DFT results

compound  space group  system  lab value  method  remark  result
Sr4BiP2  I-42d  Sn substituting for Bi, 12.5% Sn  -  DFT (r2SCAN)  -  electronic density of states near the Fermi level (within about 0.4 eV) 0.702 states/eV per atom
thallous chloride  Fm-3m  (0 0 1) surface, film 19.0 angstroms in thickness  -  hybrid DFT (HSE06)  -  mean nearest-neighbour distance 3.040 Å; separation of the film's two opposite outermost atomic planes 16.33 Å; minimum nearest-neighbour distance 3.014 Å
TiNbMnRu  P4mm  (1 1 0) surface, film 6.4 angstroms in thickness  -  r²SCAN+rVV10  doubtful  E<sub>surf</sub> 2.77 J/m2
Mg<sub>3</sub>VO<sub>4</sub>  Cmmm  Cr dopant on a vanadium site (Cr<sub>V</sub>), 1/4 substitution  -  DFT (PBEsol)  -  computed HOMO-LUMO energy gap ΔE<sub>HL</sub> 0.000 eV
Pt<sub>3</sub>Ni<sub>2</sub>Al  Cmmm  (0 1 0) surface, film 5.8 angstroms in thickness  -  DFT (r2SCAN)  doubtful  E<sub>surf</sub> 2.06 J/m2
In3GaAlSb5  Imm2  (100) surface, 4.5 Å film  -  vdW-DF3-opt1  -  computed smallest valence-to-conduction band gap at the same k-point 0.842 eV
CaGa4  I4/mmm  -  -  DFT (PBEsol)  -  electronic density of states near the Fermi level (within about 0.4 eV) 0.253 states/eV per atom
Heusler Ni<sub>2</sub>MnSn  -  (1 1 0) surface, film 8.4 angstroms in thickness  -  DFT (r2SCAN)  doubtful: it includes the strain energy of another functional's geometry  E<sub>surf</sub> 1.29 J/m2
pyrochlore lutetium stannate  -  -  -  DD-PBE0  -  computed largest energy gap near the Fermi level 5.040 eV; computed HOMO-LUMO energy gap ΔE<sub>HL</sub> 5.040 eV
ZrMn<sub>2</sub>B<sub>2</sub>  I4/mmm  -  -  DFT (r2SCAN)  -  enthalpy of formation -0.52 eV atom⁻¹
Hf6CuAs2  P31m  neutral As vacancy, 27-atom cell  -  DFT (PBEsol)  -  electronic density of states near the Fermi level (within about 0.4 eV) 0.829 states/eV per atom
L10 NiFe  -  Nb dopant on a Fe site (NbFe), 1/16 substitution  -  DFT (r2SCAN)  -  substitution energy E<sub>sub</sub> 0.28 eV
SrInP  P3m1  Tl dopant on an In site (TlIn), 1/9 substitution  -  hybrid DFT (HSE06)  doubtful: it includes the strain energy of another functional's geometry  substitution energy E<sub>sub</sub> 0.27 eV
Ga2Al2TeSe3  P3m1  neutral Al vacancy (site 2 of 4), 48-atom cell, from the pure elements  -  PET-OMat-S+D3(BJ) (machine-learned potential)  -  defect formation energy 2.63 eV
Zr<sub>3</sub>FeN  Cmcm  Co dopant on a Fe site (CoFe), 1/6 substitution  -  DFT (r2SCAN)  -  electronic density of states near the Fermi level (within about 0.4 eV) 0.711 states/eV per atom; near-E<sub>F</sub> spin polarization -11.57 %; total spin moment per cell 5.332 μ_B
hafnium(III) nitride  P6<sub>3</sub>/mmc  (10-10) surface, film 10.8 angstroms in thickness  HfN (Fm-3m): work function 3.7 eV  r²SCAN+D3(BJ)  -  workfunction 3.94 eV
MgSc<sub>6</sub>Ir<sub>5</sub>  C2/m  Mn dopant on an Ir site (MnIr) (site 1 of 3), 1/10 substitution  -  DFT (PBEsol)  -  electronic density of states near the Fermi level (within about 0.4 eV) 0.554 states/eV per atom
Mg<sub>3</sub>Sc<sub>4</sub>Al  P4/mmm  (1 1 0) surface, film 12.3 angstroms in thickness  -  DFT (PBEsol)  -  E<sub>surf</sub> 1.26 J/m2
PdNi<sub>4</sub>Cu<sub>3</sub>  P2/c  -  -  r²SCAN+rVV10  -  electronic density of states near the Fermi level (within about 0.4 eV) 0.868 states/eV per atom; near-E<sub>F</sub> spin polarization -62.60 %; maximum site-projected spin moment 0.722 μ_B
yttrium tetraboride  P4/mbm  In dopant on an Y site (InY), 1/8 substitution  -  DFT (PBEsol)  -  substitution energy E<sub>sub</sub> 5.44 eV
chalcopyrite CuBS<sub>2</sub>  -  Ni dopant on a B site (NiB), 1/10 substitution  -  AM05  doubtful: it includes the strain energy of another functional's geometry  substitution energy E<sub>sub</sub> 0.80 eV
SrPt<sub>2</sub>GaGe  P4/nmm  (1 0 0) surface, film 8.6 angstroms in thickness  -  DFT (r2SCAN)  -  electronic density of states near the Fermi level (within about 0.2 eV) 0.525 states/eV per atom
In<sub>4</sub>Ga<sub>2</sub>As<sub>3</sub>Sb<sub>3</sub>  P1  -  -  DFT (r2SCAN)  -  computed HOMO-LUMO energy gap ΔE<sub>HL</sub> 0.000 eV
CaZnGe  P6<sub>3</sub>/mmc  (11-20) surface, film 6.4 angstroms in thickness  -  DFT (PBEsol)  doubtful  electronic density of states near the Fermi level (within about 0.2 eV) 0.600 states/eV per atom
Rb3KAg2Sb2  Pm  Ba substituting for K, 1 in 4  -  r²SCAN+D3(BJ)-ATM+SOC  doubtful: it includes the strain energy of another functional's geometry  substitution energy E<sub>sub</sub> 0.03 eV
palladium triphosphide  Im-3  -  -  hybrid DFT (HSE06)  -  electronic density of states near the Fermi level (within about 0.4 eV) 0.345 states/eV per atom
AuKCl₂ (11-20)  P6₃/mmc  film thickness 5.0 Å  -  DFT (r2SCAN)  -  ionisation energy 6.36 eV
dimagnesium tricarbide  C2/m  (1 0 0) surface, film 18.6 angstroms in thickness  -  hybrid DFT (HSE06)  -  mean nearest-neighbour distance 1.687 Å; separation of the film's two opposite outermost atomic planes 18.30 Å; minimum nearest-neighbour distance 1.315 Å
Fr<sub>2</sub>Se<sub>3</sub>  Cmc2<sub>1</sub>  (1 1 0) surface, film 19.5 angstroms in thickness  -  DFT (r2SCAN)  -  ionisation energy 3.80 eV
Zr<sub>3</sub>In  I4/mmm  neutral Zr vacancy defect (VZr) (site 1 of 2), calculated in a cell of 36 atoms  -  r²SCAN+D3(BJ)-ATM  -  electronic density of states near the Fermi level (within about 0.4 eV) 0.930 states/eV per atom
SrLaZn2Si2  P-3m1  -  -  DFT (PBEsol)  -  electronic density of states near the Fermi level (within about 0.2 eV) 0.425 states/eV per atom; VRH shear modulus G 48.75 GPa; polycrystalline Young's modulus (Hill) 117.7 GPa; elastic stiffness c11 156.9 GPa; elastic stiffness c12 31.30 GPa; elastic stiffness c13 36.90 GPa
Ni3Co2Pt  Pm  -  -  hybrid DFT (HSE06)  doubtful: it includes the strain energy of another functional's geometry  enthalpy of formation -0.18 eV atom⁻¹